BaMoON₂ in No. 20 | r2SCAN | Ba 5p electron count per atom (filled states): 5.9 | Ba 5p-band center vs. VBM (occupied states): -11.30 eV | Mo 4d electron count per atom (filled states): 3.8 | Mo 4d-band center vs. VBM (occupied states): -3.90 eV | O 2p electron count per atom (filled states): 5.1 | O 2p-band center vs. VBM (occupied states): -2.68 eV